Calculated properties

Crystal & Space group & Case & Theory & Remark & Bulk modulus B [GPa] \\
\hline
Co10SiGe & C2/m & - & MACE-MPA-0 (machine-learned potential) & - & 198 \\
RbAgTl2BrCl3 & Pm & - & DFT (PBEsol) & - & 15 \\
CsCu$_2$BiCl$_6$ & R$\bar{3}$ & - & DFT-LDA & - & 22 \\
BaRhIrGa$_2$ & I$\bar{4}$m2 & - & SG4 & - & 79 \\
RbLiTeF$_6$ & P312 & - & PBEsol+D3 & - & 32 \\
Ba$_3$SrZn$_2$Bi$_2$Sb$_2$ & Pm & - & HSE06 hybrid DFT & - & 32 \\
W$_2$Al & P$\bar{3}$m1 & - & SevenNet-0 (machine-learned potential) & - & 262 \\
LaAl$_2$GaN$_4$ & Pmm2 & - & DFT (PBEsol) & - & 152 \\
Zn$_6$TaV$_3$O$_{16}$ & Cm & - & DFT (PBEsol) & - & 122 \\
ordered ZrS$_{0.5}$Se$_{0.5}$Te & P3m1 & - & rVV10 & - & 31 \\
ZrPtZn & P$\bar{6}$2m & - & SevenNet-0 (machine-learned potential) & - & 138 \\
CsScO2 & R-3m & - & PET-MAD-S 1.6 (machine-learned potential) & - & 98 \\
YIr$_2$GeP & I4mm & - & PET-OMat-S (machine-learned potential) & - & 157 \\
AgAuAl$_2$O$_4$ & P$\bar{3}$m1 & 2 + 2 superlattice & PET-OMat-S (machine-learned potential) & - & 162 \\
Ag$_2$CaSnS$_4$ & I$\bar{4}$2m & - & SevenNet-0+D3(BJ) (machine-learned potential) & doubtful: it relaxed to a cell whose proportions differ from the given one's by over 8% & 41 \\
LaTiNi2 & Amm2 & - & DFT (PBEsol) & - & 77 \\
Mg$_2$SiGeBi$_4$ & I$\bar{4}$ & - & AM05 & - & 36 \\
Ta$_4$HfNb$_3$C$_4$ & P1 & - & DFT (PBEsol) & - & 239 \\
Ti$_3$MoGe$_2$ & P4/mmm & - & PET-MAD-S 1.6 (machine-learned potential) & - & 137 \\
Nb$_2$NiAl$_8$ & P4/mmm & - & DFT (PBEsol) & - & 128 \\
Al$_5$PAs$_2$Sb$_2$ & Imm2 & - & HSE12s & - & 70 \\
GaAl$_3$SbAs$_3$ & R3m & - & DFT (PBEsol) & - & 66 \\
Mg$_2$Cd$_2$SeTe$_3$ & Amm2 & - & PET-MAD-S 1.6 (machine-learned potential) & - & 39 \\
SrInAs & P3m1 & - & PET-OMat-S (machine-learned potential) & - & 35 \\